Computed values

Compound	Symmetry	Case	Functional	Remark	Result
Sr₃In₂Sn₂	Immm	-	HSE06	-	computed E_gap 0.00 eV
MgSc₄Zr(101) slab	P4/mmm	t_film = 12.4 Å	WC	-	vacuum work function 2.65 eV
ScBiRu₂O₆	R3	Mg_Sc center, substitution level 1/4	r2SCAN	-	unit cell dimension a 5.443 Å; c-axis length 13.70 Å; average distance from the dopant site to its 6 nearest neighbors 2.155 Å; relative change in mean atomic volume -0.794 %
CaNbGe	I4/mmm	-	HSE06	-	mean density of states in a window of roughly ±0.4 eV centred on EF 0.509 states/eV per atom
MgAgCu₂(100) slab	I4/mmm	t_film = 9.6 Å	PBEsol	doubtful: the k-mesh, or the interpolation on it, may be too coarse	vacuum work function 4.01 eV
Cd6S2Se3Te	P31m	-	PBEsol	-	formation energy from the elements -0.56 eV per atom
Ga₂PSb(110) slab	I4̄2d	t_film = 16.3 Å	HSE06	-	γ_surf 0.66 J/m^2
LaBiO₃	P2₁/c	-	TASK	-	electron band mass 0.75 m₀